TaTe2 (R3m), at 6 GPa by rVV10 → B0 74 GPa
RuFe3Cd4 (P4/mmm) by r2SCAN → magnetic moment per atom 1.2 μ_B/atom
HfZrCu2Ga2 (P-6m2, #187), P-6m2 order with 25% unlike pairs by HSE06 → theoretical bandgap 0.0 eV
HfZnBi (I4/mmm) by r2SCAN-L → volume 23 Å³/atom